Within HSE06 + SOC, electrons in K2SO3 in P-3m1 is found to have a Seebeck coefficient at 600 K (doping 1e+18 per cm³) of -758 μV/K, a Seebeck coefficient at 600 K (doping 1e+19 per cm³) of -559 μV/K, a Seebeck coefficient at 600 K (doping 1e+20 per cm³) of -362 μV/K and a Seebeck coefficient at 600 K (doping 1e+21 per cm³) of -172 μV/K.
Within HSE06 + SOC, n-type conduction in CaCuTeF in P4/nmm is found to have a Seebeck coefficient at 600 K (doping 1e+18 per cm³) of -719 μV/K, a Seebeck coefficient at 600 K (doping 1e+19 per cm³) of -521 μV/K, a Seebeck coefficient at 600 K (doping 1e+20 per cm³) of -326 μV/K and a Seebeck coefficient at 600 K (doping 1e+21 per cm³) of -155 μV/K.
Within HSE06 + SOC, holes in Ca2B2O5 in P212121 (remark: The holes are so heavy that they may hop rather than move in bands, which the calculation assumes) is found to have a Seebeck coefficient at 600 K (doping 1e+18 per cm³) of 776 μV/K, a Seebeck coefficient at 600 K (doping 1e+19 per cm³) of 577 μV/K, a Seebeck coefficient at 600 K (doping 1e+20 per cm³) of 378 μV/K and a Seebeck coefficient at 600 K (doping 1e+21 per cm³) of 179 μV/K.
Within HSE06 + SOC, free holes in BaNi2S4 in P21/m is found to have a Seebeck coefficient at 600 K (doping 1e+18 per cm³) of 708 μV/K, a Seebeck coefficient at 600 K (doping 1e+19 per cm³) of 510 μV/K, a Seebeck coefficient at 600 K (doping 1e+20 per cm³) of 314 μV/K and a Seebeck coefficient at 600 K (doping 1e+21 per cm³) of 137 μV/K.
Free holes in antimony(V) oxide in C2/c was studied in HSE06 + SOC, where its Seebeck coefficient at 600 K (doping 1e+18 per cm³) equals 824 μV/K, its Seebeck coefficient at 600 K (doping 1e+19 per cm³) equals 626 μV/K, its Seebeck coefficient at 600 K (doping 1e+20 per cm³) equals 429 μV/K and its Seebeck coefficient at 600 K (doping 1e+21 per cm³) equals 240 μV/K.
Electrons in ZnS in P3m1 was studied in HSE06 + SOC, where its Seebeck coefficient at 600 K (doping 1e+18 per cm³) equals -378 μV/K, its Seebeck coefficient at 600 K (doping 1e+19 per cm³) equals -191 μV/K and its Seebeck coefficient at 600 K (doping 1e+20 per cm³) equals -58 μV/K.
Within HSE06 + SOC, n-type conduction in Sr3AlHO4 in I4/mcm is found to have a Seebeck coefficient at 600 K (doping 1e+18 per cm³) of -765 μV/K, a Seebeck coefficient at 600 K (doping 1e+19 per cm³) of -567 μV/K, a Seebeck coefficient at 600 K (doping 1e+20 per cm³) of -369 μV/K and a Seebeck coefficient at 600 K (doping 1e+21 per cm³) of -176 μV/K.
Within HSE06 + SOC, free holes in Ag2CdSnS4 in Pm is found to have a Seebeck coefficient at 600 K (doping 1e+18 per cm³) of 190 μV/K, a Seebeck coefficient at 600 K (doping 1e+19 per cm³) of 401 μV/K, a Seebeck coefficient at 600 K (doping 1e+20 per cm³) of 223 μV/K and a Seebeck coefficient at 600 K (doping 1e+21 per cm³) of 93 μV/K.
Within HSE06 + SOC, n-type conduction in kermesite (antimony oxysulfide) is found to have a Seebeck coefficient at 600 K (doping 1e+21 per cm³) of -29 μV/K.
Within HSE06 + SOC, free holes in gallium(III) oxide in Pbcn is found to have a Seebeck coefficient at 600 K (doping 1e+18 per cm³) of 881 μV/K, a Seebeck coefficient at 600 K (doping 1e+19 per cm³) of 683 μV/K, a Seebeck coefficient at 600 K (doping 1e+20 per cm³) of 484 μV/K and a Seebeck coefficient at 600 K (doping 1e+21 per cm³) of 288 μV/K.
Within r²SCAN + SOC, n-type conduction in AlPSe4 in P-42c is found to have a Seebeck coefficient at 600 K (doping 1e+21 per cm³) of -46 μV/K.
Within r²SCAN + SOC, free holes in ScRhSi2 in Pnma (remark: The undoped crystal's own electrons and holes change the coefficient by 10 μV/K or more up to 10²¹ per cm³ at 300 K, up to 10²¹ at 600 K and up to 10²¹ at 900 K, and the second set's often at heavier doping and lower temperature too. Those values hang on the overlap, and on giving electrons and holes the same relaxation time. HSE06 gives these bands no gap) is found to have a Seebeck coefficient at 600 K (doping 1e+21 per cm³) of 5 μV/K.